hydroxylated β-Ga₂O₃(010) at a terminal OH coverage of 5.8 nm⁻² and a bridging OH coverage of 5.8 nm⁻², Ga atom (in C2H6GaO3; bonded to O and C, and to 2 O of the surface) of the adsorbed product of the step O-GaMe2* + O3 → O-GaMe(OOOMe)* (earlier: GaMe3 binds at O-H and loses Me as CH4), coverage = 0.73/nm2 by r²SCAN ΔSCF on r²SCAN+rVV10 geometries (remark: not checked against measurements; the product may have lower forms) -> core-level Ga 2p3/2 binding-energy shift (relative to Ga bonded to 3 C in gaseous GaMe3) -0.19 eV, initial-state part of the Ga 2p3/2 shift (relative to Ga bonded to 3 C in gaseous GaMe3) 0.62 eV, final-state (screening) part of the Ga 2p3/2 shift (relative to Ga bonded to 3 C in gaseous GaMe3) -0.81 eV